{"formula": "MoVS4", "case": "2D form, in-plane uniaxial ε = +2%, ⊥ shortest lattice translation, other dimensions kept constant", "xc": "DFT-PBEsol", "density of states within about 0.2 eV of the Fermi level [states/eV per atom]": 0.515, "energy relative to the unstrained cell [meV/atom]": 3.869, "uniaxial stress, positive in tension [N/m]": 2.273}
{"formula": "monoclinic WGe3O8", "sg": "C2", "case": "at the lattice parameters of WSi3O8", "xc": "DFT-PBEsol", "mean distance to the nearest neighbour [Å]": 1.774, "mean distance from the Ge site to its 4 nearest neighbours [Å]": 1.770}
{"formula": "trigonal ordered MoSe1.5Te0.5", "sg": "P3m1", "case": "+0.5% uniaxial strain parallel to [11-20]", "xc": "PBE+D3(BJ)", "mean transverse strain [%]": -0.095}
{"formula": "trigonal ordered In0.5Ga0.5P0.5As0.5", "sg": "P3m1", "case": "ε_biax = +1.2% in the (0001) plane", "xc": "PET-OMAD-S (machine-learned potential)", "remark": "without LO-TO splitting", "top optical phonon [cm-1]": 307}